1. rhombohedral K3PaU3S8 in R-3m, #166: HSE06 theoretical Eg^dir 0.32 eV
2. orthorhombic La2CuPuS5 in Cmc21, #36: HSE06 theoretical Eg^dir 0.39 eV